| Crystal | System | Functional | Remark | Result |
|---|---|---|---|---|
| Ni single atom + V_S(top) in free-standing 1T-SnS2 monolayer | landing site when arriving from above, periodic 47-atom sheet | HSE06+rVV10 on r²SCAN+rVV10 geometries | - | E_HOMO vs. vacuum level on the side with the atom -6.43 eV; bottom empty electronic level, measured from the vacuum level on the side where the atom sits -4.92 eV |
| isolated Pt atom on a suspended pristine 1T-ZrS2 monolayer | adatom at its adsorption site, supercell with 48 sheet atoms | HSE06+rVV10 on r²SCAN+rVV10 geometries | - | E_HOMO vs. vacuum level on the side with the atom -6.68 eV; bottom empty electronic level, measured from the vacuum level on the side where the atom sits -5.03 eV |
| one Ni atom on free-standing monolayer 1T-PtSe2 with two Se vacancies, one in each face and as close as they can be | where it lands, in a periodic sheet of 46 atoms | r²SCAN+rVV10 | - | E_HOMO vs. vacuum level on the side with the atom -5.51 eV; bottom empty electronic level, measured from the vacuum level on the side where the atom sits -4.74 eV |
| lone Ir atom on a substrate-free pristine 1H-MoSe2 single layer | adatom at its adsorption site, supercell with 81 sheet atoms | r²SCAN+rVV10 | - | E_HOMO vs. vacuum level on the side with the atom -5.06 eV; bottom empty electronic level, measured from the vacuum level on the side where the atom sits -4.72 eV |
| single Na atom on free-standing ML 1H-WS2 with a pair of nearest-neighbour vacant S columns | adatom at its adsorption site, supercell with 77 sheet atoms | r²SCAN+rVV10 | - | E_HOMO vs. vacuum level on the side with the atom -4.82 eV; bottom empty electronic level, measured from the vacuum level on the side where the atom sits -4.35 eV |
| Fe single atom on a free-standing 1H-WS2 monolayer with a single O-for-S substitution in the top S layer | landing site when arriving from above, periodic 81-atom sheet | HSE06+rVV10 on r²SCAN+rVV10 geometries | - | E_HOMO vs. vacuum level on the side with the atom -4.32 eV; bottom empty electronic level, measured from the vacuum level on the side where the atom sits -3.83 eV |
| one Sc atom on free-standing monolayer h-BN with a six-atom hole (one ring) whose 6 rim atoms each carry one H | where it lands, in a periodic sheet of 72 atoms | r²SCAN+rVV10 | - | E_HOMO vs. vacuum level on the side with the atom -3.49 eV; bottom empty electronic level, measured from the vacuum level on the side where the atom sits -2.28 eV |
| single Au atom on free-standing ML 1H-MoSe2 with a pair of nearest-neighbour vacant Se columns | adatom at its adsorption site, supercell with 77 sheet atoms | HSE06+rVV10 on r²SCAN+rVV10 geometries | - | E_HOMO vs. vacuum level on the side with the atom -5.64 eV; bottom empty electronic level, measured from the vacuum level on the side where the atom sits -4.82 eV |
| free-standing monolayer h-BN with a 21.8° tilt boundary of pentagons and heptagons, with B-B bonds | 96-atom periodic supercell | HSE06+rVV10 on r²SCAN+rVV10 geometries | the cell has a second, opposite boundary | highest filled level relative to the vacuum (upper face) -5.95 eV; lowest empty level relative to the vacuum (upper face) -1.81 eV |
| single Ag atom on free-standing ML 1H-MoSe2 with a pair of nearest-neighbour vacant Se columns | adatom at its adsorption site, supercell with 77 sheet atoms | r²SCAN+rVV10 | - | E_HOMO vs. vacuum level on the side with the atom -5.19 eV; bottom empty electronic level, measured from the vacuum level on the side where the atom sits -4.80 eV |
| single W atom on freestanding 1T-HfS2 monolayer with two S vacancies at nearest sites on opposite faces | adatom at its adsorption site, supercell with 46 sheet atoms | HSE06+rVV10 on r²SCAN+rVV10 geometries | the spin state depends on the k-mesh | E_HOMO vs. vacuum level on the side with the atom -5.01 eV; bottom empty electronic level, measured from the vacuum level on the side where the atom sits -4.65 eV |
| one Cu atom on free-standing monolayer h-BN with a four-atom hole (one B and its three neighbours) | where it lands, in a periodic sheet of 68 atoms | r²SCAN+rVV10 | - | E_HOMO vs. vacuum level on the side with the atom -2.84 eV; bottom empty electronic level, measured from the vacuum level on the side where the atom sits -2.30 eV |